Computed values

When Ba3NiSn2O9 (space group P-3m1) is calculated with r2SCAN+U, the elastic constant (C11) is 238 GPa, the elastic constant (C12) is 61.9 GPa, the elastic constant (C13) is 50.5 GPa, the elastic constant (C33) is 209 GPa, the elastic constant (C44) is 72.2 GPa and the elastic constant (C14) is 2.2 GPa.